- hydroxylated α-Al₂O₃(0001) surface with 15.3 bridging OH groups per nm², surface O atom (bonded to 2 Al, and to Ti of the adsorbate; accepting an H bond from O; level with the adsorbate-free surface's top heavy atom) beside the adsorbed product of the step O-H* + O-TiCl3* → (O)2TiCl2* + HCl (earlier: TiCl4 binds at O-H and loses Cl as HCl), coverage 0.73 × 10¹⁴ cm⁻²: r2SCAN+rVV10 (remark: the product may have lower forms) shortest O-Al bond distance 1.85 Å, largest bonded O–Al distance 1.99 Å, O–Ti bond length to the adsorbate 1.81 Å, H···acceptor distance of the hydrogen bond accepted from O 2.25 Å